1. Ba2FeNbO6 [P63/mmc]: r2SCAN+U rms displacement of Ba along c at 298 K 0.082 Å, √⟨u_⊥c²⟩ of Ba at 298 K 0.078 Å, rms displacement of Fe along c at 298 K 0.063 Å, √⟨u_⊥c²⟩ of Fe at 298 K 0.072 Å, rms displacement of Nb along c at 298 K 0.055 Å, √⟨u_⊥c²⟩ of Nb at 298 K 0.057 Å